Simulation summary

CdInSbTe in R3m | HSE06+D3 | computed E_g^dir: 1.00 eV | computed electronic band gap E_g with SOC included: 0.74 eV | density: 5.91 g cm⁻³ | energy relative to the most stable decomposition products: 21 meV atom⁻¹
Ag2BeSiS4 in Pc | HSE06 | computed E_g^dir: 3.62 eV
zinc-blende CdS in F-43m | HSE06 | computed E_g^dir: 2.14 eV [experiment: band gap = 2.41 eV (cubic)]
CdGeO3 in C2/c | HSE06 | computed E_g^dir: 3.48 eV | computed electronic band gap E_g with SOC included: 3.32 eV | density: 5.86 g cm⁻³ | energy relative to the most stable decomposition products: 1 meV atom⁻¹ [experiment: density = 5.7 g/cm³ (diopside type, direct density measurement)]
disodium sulfate in P6222 | HSE06 | computed E_g^dir: 6.43 eV
KNb13O33 in P1 | HSE06 | computed E_g^dir: 3.61 eV
BNT in I4mm | HSE06 | computed E_g^dir: 4.02 eV [experiment: Na0.5Bi0.5TiO3 (alloy, R3c): optical gap = 3.03 eV (ceramic, UV-visible)]
HgOS in R3 | r2SCAN+rVV10 | computed E_g^dir: 2.32 eV
La2Mg2O12SbSr2Ta in P1 | HSE06 | computed E_g^dir: 6.16 eV | density: 6.53 g cm⁻³ | energy relative to the most stable decomposition products: 0 meV atom⁻¹
KSc3S5 in P21/m | r2SCAN+rVV10 | computed E_g^dir: 1.61 eV
K2ZnB2O5 in C2/c | HSE06 | computed E_g^dir: 5.49 eV
Cs3V13O28F12 in I-43m | HSE06 | computed E_g^dir: 3.83 eV